DFT-HSE06 predicts that a neutral Sb vacancy defect (site 2 of 6) in triclinic ordered In₀.₁₂₅Ga₀.₈₇₅As₀.₂₅Sb₀.₇₅ [P1] (supercell of 32 atoms) has a calculated HOMO-LUMO gap of 0.000 eV. DFT-PBEsol gives RbScGeCl6 [P312] (remark: without LO-TO splitting) a top zone-centre optical mode of 309 cm⁻¹. DFT-r2SCAN predicts that a neutral I interstitial in AgHg2I5 [P1] (32-atom cell) has a total spin magnetic moment of the cell of 1 μ_B and a highest spin magnetic moment among all atomic sites of 0.186 μ_B. DFT-HSE06 predicts that Li substituting for Mg in Mg2Ga [P63/mmc] (1 in 36) (remark: doubtful: it includes the strain energy of another functional's geometry) has a substitution energy of -0.20 eV. DFT-HSE06 gives a neutral Zr antisite on the Ga site in tetragonal GaCuZr₄ [I422] (24 atoms per supercell, pure elements as reference) (remark: doubtful: it includes the strain energy of another functional's geometry) a formation enthalpy of 2.50 eV. r²SCAN+rVV10 predicts that a (001)-oriented tetragonal PbCaBa surface [P4/nmm] (8.4 Å thick film) (remark: doubtful: it includes the strain energy of another functional's geometry) has an E_surf of 0.46 J m-2. r²SCAN+SOC predicts that a (100)-oriented tetragonal Pt₈Ge surface [I4/mmm] (8.3 Å thick film) has a N(E) within ~0.2 eV of EF of 1.197 states/eV per atom. DFT (LDA) gives rhombohedral Ni₂BaGe [R3̄m] (remark: doubtful: it includes the strain energy of another functional's geometry) an enthalpy of formation of -0.41 eV per atom. DFT-r2SCAN gives a Pb substitutional on In in tetragonal InPt₂La₂ [P4/mbm] (1 in every 6 substituted) a N(E) within ~0.4 eV of EF of 0.588 states/eV per atom. DFT-r2SCAN gives Ge substituting for P (site 3 of 6) in In5Al2NP6 [P1] (1 in 12) a calculated largest spacing between adjacent energy levels near the Fermi level of 0.522 eV and a calculated HOMO-LUMO gap of 0.000 eV. r²SCAN+SOC predicts that a (100)-oriented tetragonal SnTe₃ surface [P4/nmm] (11.0 Å thick film) has a work function φ of 4.47 eV. DFT-PBEsol predicts that a neutral Rh vacancy in Y4Ru3Rh [P4/mmm] (32-atom cell, from the pure elements) has a formation enthalpy of 1.46 eV. rVV10 gives Lu substituting for Hf in HfTiTe4 [P2/m] (1 in 4) a N(E) within ~0.4 eV of EF of 0.398 states/eV per atom. DFT-HSE06 predicts that a neutral Rh interstitial in La6RhSn2 [P31m] (27-atom cell, from the pure elements) (remark: doubtful: it includes the strain energy of another functional's geometry) has a formation enthalpy of -2.04 eV. r²SCAN+D3(BJ)-ATM gives Ba3Se2Po [P-3m1] a conduction-band effective mass of 0.40 m₀. DFT-r2SCAN gives tetragonal Cd₆NiMn [P4/mmm] a N(E) within ~0.4 eV of EF of 0.373 states/eV per atom, a spin polarization around the Fermi energy of -14.82 % and a highest spin magnetic moment among all atomic sites of 3.928 μ_B. DFT-HSE06 predicts that the neutral Mg self-interstitial in orthorhombic In₃RhMg₂ [Pmma] (supercell of 24 atoms) has a N(E) within ~0.4 eV of EF of 0.232 states/eV per atom. DD-r²SCANH predicts that a Be substitutional on O in 2H-NiBaO₃ (1 in every 18 substituted) (remark: doubtful) has a calculated largest spacing between adjacent energy levels near the Fermi level of 0.947 eV. DFT-r2SCAN predicts that the (100) surface of Cd4ZnS4Te [I-4m2] (8.3 Å film) has an E_surf of 0.38 J m-2. DFT-r2SCAN gives a (100)-oriented monoclinic V₂Sr₃O₈ surface [C2] (13.1 Å thick film) an EA of 2.45 eV. DFT-r2SCAN gives a S substitutional on O in rhombohedral RhMgSr₂O₆ [R3̄] (1 in every 18 substituted) (remark: not the ground state) a unit cell dimension a of 5.619 angstrom, a c-axis length of 13.89 angstrom, an average distance from the dopant site to its 2 nearest neighbors of 2.370 angstrom and a volume change per atom of 4.169 %. DFT-HSE06 gives monoclinic BiLi₂SbTe₄ [P2/m] a calculated largest spacing between adjacent energy levels near the Fermi level of 1.298 eV and a calculated HOMO-LUMO gap of 1.298 eV. PBEsol+D3(BJ) predicts that a neutral As vacancy (site 3 of 4) in Ga2AlPAs2 [C2] (48-atom cell) (remark: doubtful: the moment doesn't fit the electron count, so bands are partly filled on this k-mesh) has a total spin magnetic moment of the cell of 0.722 μ_B and a highest spin magnetic moment among all atomic sites of 0.097 μ_B. DFT-r2SCAN predicts that a (100)-oriented tetragonal Ga₂PtRhCa surface [P4/nmm] (6.4 Å thick film) has a mean nearest-neighbour distance of 2.562 angstrom, a film thickness (nucleus to nucleus) of 4.518 angstrom and a separation of the closest pair of atoms of 2.400 angstrom.